LAK on r2SCAN geometries run on amorphous Ga2O3, O atom (bonded to 3 Ga at 1.84 to 1.94 Å) (the 2nd highest in coupling of 3 such), defect-free, quenched sample 5 (remark: such values missed their lab check; a learned potential made the glass) finished: nuclear quadrupole coupling constant C_Q of ¹⁷O = 3.94 MHz
LAK on r2SCAN geometries run on amorphous GaZnO_x (Ga/Zn = 2/1), O atom (bonded to 1 Ga and 3 Zn; 3.31 Å from the defect) at interstitial H (charge -1; as a hydroxyl; nearest metals Ga at 2.5 Å, Ga at 2.5 Å, Ga at 2.6 Å, Ga at 3.0 Å and Ga at 3.1 Å) (remark: such values missed their lab check; a learned potential made the glass; metals trap two of the electrons; includes a lasting rearrangement of the glass) finished: nuclear quadrupole coupling constant C_Q of ¹⁷O = 2.81 MHz
LAK on r2SCAN geometries run on amorphous In-Zn oxide (In:Zn = 1:3), O atom (bonded to 2 In and 2 Zn at 1.94 to 2.24 Å), defect-free, quenched sample 5 (remark: such values missed their lab check; a learned potential made the glass) finished: nuclear quadrupole coupling constant C_Q of ¹⁷O = -2.52 MHz
r²SCAN run on amorphous mixed oxide of indium, gallium and zinc in the atomic proportions 3:2:1, O atom (bonded to 2 In and 1 Ga; 3.96 Å from the defect) at an O vacancy holding one H (charge -1; as H on metal; the missing O was bonded to 1 In, 2 Ga and 1 Zn; nearest metals Ga at 1.8 Å, In at 1.9 Å, Ga at 2.3 Å, Zn at 2.3 Å and Ga at 3.5 Å) (remark: such values missed their lab check; a learned potential made the glass; metals trap two of the electrons, and in HSE06 such forms are almost never as stable as charge +1) finished: nuclear quadrupole coupling constant C_Q of ¹⁷O = 1.94 MHz, asymmetry parameter of the nuclear quadrupole interaction = 0.37